First-principles data

wurtzite aluminum nitride (space group P63mc), nitrogen-hydrogen pair (N_i–H_i), charge -1, spin 1/2, about Cs symmetry, nucleus: Al with 4 N at 1.76 to 1.92 Å, 1.76 Å from the atom with the most spin
functional: HSE
remark: this charge is never the stable one; the isotropic part lacks core polarization
aluminum-27 A-tensor principal value closest to zero: -20.7 MHz
intermediate-magnitude principal value of the ²⁷Al hyperfine tensor: -28.9 MHz
²⁷Al principal hyperfine constant Aii (largest in magnitude): -29.7 MHz

sapphire (aluminum oxide), indium on the aluminum site (In_Al), charge +1, spin 1/2, about C1 symmetry, nucleus: Al with 6 O at 1.82 to 2.00 Å, 1.86 Å from the atom with the most spin
functional: HSE
remark: the isotropic part lacks core polarization
aluminum-27 A-tensor principal value closest to zero: -25.3 MHz
intermediate-magnitude principal value of the ²⁷Al hyperfine tensor: -27.5 MHz
²⁷Al principal hyperfine constant Aii (largest in magnitude): -27.6 MHz